Calculated properties

Compound	Case	Method	Remark	Highest Γ-point phonon frequency [1/cm]
HfSe2	two-dimensional crystal, under an in-plane biaxial strain of +1.6%	SevenNet-0+D3(BJ) (machine-learned potential)	without LO-TO splitting	202